reaction Ru(acac)2(CO)2(g) + 3 O2(g) → Ru(s) + 12 CO(g) + 7 H2(g), acac: acetylacetonate | ωB97M(2) with measured sublimation enthalpies (remark: the same calculation in ωB97M-V missed its lab check) | reaction enthalpy at 298 K -1.67 eV
balanced reaction Mo(C6H6)2(g) + 24 H2O(g) ⟶ Mo(s) + 30 H2(g) + 12 CO2(g) | CCSD(T) with measured sublimation enthalpies | reaction enthalpy at 298 K 8.51 eV